Calculated properties

baddeleyite (zirconium dioxide), substitutional calcium impurity at the zirconium site adjacent to an oxygen vacancy, charge -1, spin 1/2, on the O site with 3 Zr at a mean 2.09 Å, about C1 symmetry, nucleus: Zr with 7 O at 2.06 to 2.27 Å, 3.4 Å from the atom with the most spin | DD-PBE0 on HSE06 geometries (remark: hardly checked against measurements for such a metal; much of the isotropic part may be the PAW potential's error; the isotropic part is numerically unsure by about 3 MHz; the orbital term is left out, and may be large; the isotropic part lacks core polarization) | ⁹¹Zr isotropic hyperfine coupling constant -9.42 MHz